{"formula": "an isolated pair of neutral P and Kr atoms", "case": "lowest electronic state found, head-on collision, by centre-of-mass energy", "xc": "scalar-relativistic r2SCAN", "remark": "not checked against measurements", "distance of closest approach (at 1000 eV) [Å]": 0.517, "distance of closest approach (at 3000 eV) [Å]": 0.3394}
{"formula": "a-Si3N4 with 4.3 NH2/nm² and 4.3 NH/nm²", "case": "tricarbonyl(trimethylenemethane)ruthenium adsorbed on a full inhibitor layer of 1,2,4-triazole (bound by triazole + NH2* → C2H2N3* + NH3; 3.4 per nm²), less one molecule per cell,, slab cell with a surface area of 1.16 nm²", "xc": "r2SCAN+rVV10", "remark": "not checked against measurements; one patch of a glass that a learned potential made; the slab has a lower form", "molecular adsorption energy (negative if bound) [eV]": -0.81}
{"formula": "wurtzite Al0.67Sc0.33N with 4.17% Ca on the cation sublattice and 4.17% O on the anion sublattice", "case": "relaxed lattice parameters and positions (zero stress), one Al30Sc16Ca2N46O2 SQS, no configurational averaging", "xc": "GGA-PBEsol", "longitudinal sound speed along c at open circuit [km/s]": 8.24}
{"formula": "alpha-Al2O3", "sg": "R-3c", "case": "P on Al's site, net spin 1 μB at charge -1 and 0 μB at charge -2", "xc": "r²SCAN", "remark": "this method missed its lab check", "transition level above valence band (-1/-2) [eV]": 5.45, "transition level below conduction band (-1/-2) [eV]": 1.70}
{"formula": "polar orthorhombic (Pca21) Hf0.25Zr0.75O2 with Ce on 3.12% of the cation sites", "case": "stress-free, one quasi-random Zr24Hf7CeO64 cell, lowest unconstrained path found for polarization reversal in 32 formula units", "xc": "r²SCAN", "remark": "not checked against measurements; its saddle is one of uniform reversal", "switching barrier [meV per formula unit]": 42.9}
{"formula": "Si0.5Ge0.5(100)-(2×1) surface with one Cl on each dimer atom, after F has replaced 0.8 Cl per nm²", "case": "A = 1.23 nm² per surface cell", "xc": "r2SCAN+rVV10", "remark": "from a provisional projection; one random arrangement of the alloy", "mean F-Si ICOHP (added F bonded to 1 Si) [eV]": -8.31, "mean F-Si bond order ICOBI (added F bonded to 1 Si)": 0.69}
{"formula": "antiphase boundary on (0 1 1) with displacement vector 1/2[1 0 0] in fluorite CoSi2", "xc": "LAK + Landauer transport", "remark": "the same calculation in r2SCAN missed its lab check on pure metals' clean boundaries", "specific resistance [fΩ m²]": 1.30, "mean electron reflection probability [%]": 50.7, "Landauer conductance per area [×10¹⁵ S/m²]": 0.3910}
{"formula": "the aqueous oxidation of the Si-Si bond of Si(SiH3)F2-SiH3 (a cluster model of silicon) by peracetic acid with HF", "case": "3 further explicit waters, etchant at 1 mol/L, its parts already together, multistep oxidation", "xc": "r2SCAN-D4/SMD//B3LYP-D4", "remark": "this method missed its lab check", "Gibbs energy barrier at 25 °C (largest rise from the reactants or any minimum reached first) [kJ/mol]": 29.4, "log10 of the Eyring rate per bond in s⁻¹ (25 °C, 1 mol/L of preassociated etchant)": 7.6}